Calculated properties

- loss of one H atom from adsorbed HCOOH to the Mo(110) surface, leaving COOH* and H*, at a fluorine precoverage of 10.7 atoms per nm², 1.12 nm² of surface per periodic cell: r2SCAN+rVV10//rev-vdW-DF2 (remark: the same calculation in rev-vdW-DF2 missed its lab check on clean surfaces' barriers; the layer rearranges into a higher form than its reference, and a lower one may exist; the layer has a lower arrangement that the search missed; the barrier may be too high, as the path starts above the reactants' lowest state) activation energy (E<sub>a</sub>) relative to the adsorbed reactant state 0.45 eV, reverse activation barrier from the separately adsorbed products 1.00 eV
- reaction Al(iPr-amd)(CH3)2* → Al(CH3)2* + iPr-amd* on Cu(111), iPr-amd: N,N'-diisopropylacetamidinate: optB88-vdW//rev-vdW-DF2 (remark: the same calculation in rev-vdW-DF2 missed its lab check) activation energy (E<sub>a</sub>) relative to the adsorbed reactant state 0.94 eV, transition-state level on the energy profile, with the gas-phase reactant as zero -0.24 eV